First-principles data

Compound  Space group  System  Method  γ_surf [J/m2]
CoCrSi2(100) slab  P21, No. 4  film thickness 13.7 Å  MACE-MPA-0 (machine-learned potential)  2.39